Calculated properties

| Compound | Space group | Theory | Bulk modulus [GPa] |
|---|---|---|---|
| YIn4N5 | I-4m2 | PET-MAD-S 1.6 (machine-learned potential) | 130 |